First-principles data

clean (001)-oriented monoclinic HfO2 surface, intact adsorbed SiHMe3, areal coverage of 0.95 per square nanometer by r2SCAN on r2SCAN+rVV10 geometries (remark: the surface is metastable, as it has a lower form; at best metastable, as a reacted form is lower) -> adsorbate-induced vacuum level shift relative to the adsorbate-free surface -0.85 eV
clean β-Ga2O3(010) surface, intact adsorbed HfCp(NMe2)3, areal coverage of 0.73 per square nanometer by r2SCAN on r2SCAN+rVV10 geometries (remark: the surface is metastable, as it has a lower form; partly dissociated, with a bond stretched by over 18%; a bond of the surface opens) -> adsorbate-induced vacuum level shift relative to the adsorbate-free surface -0.67 eV
fluorine-passivated Si(100)-2×1 surface with a single F on every dimer atom, reacted Sn(NMe2)4 (split into C6H18FN3Sn (with F from the slab, with no bond to the surface) and C2H6N (on Si)), areal coverage of 0.85 per square nanometer by r2SCAN on r2SCAN+rVV10 geometries (remark: other products may be lower) -> adsorbate-induced vacuum level shift relative to the adsorbate-free surface -1.37 eV
bare (101) surface of anatase TiO2, intact adsorbed AlMe2Cl, areal coverage of 0.86 per square nanometer by r2SCAN on r2SCAN+rVV10 geometries -> adsorbate-induced vacuum level shift relative to the adsorbate-free surface 0.29 eV
(101)-oriented α-cristobalite SiO2 with 4.9 × 10¹⁴ surface NH2 groups/cm², adsorbed product of the step N-H* + AlMe2(OiPr) → N-AlMe(OiPr)* + CH4, areal coverage of 0.61 per square nanometer by r2SCAN on r2SCAN+rVV10 geometries (remark: one of several forms of this termination; the surface is metastable, as it has a lower form; the product may have lower forms) -> adsorbate-induced vacuum level shift relative to the adsorbate-free surface 0.59 eV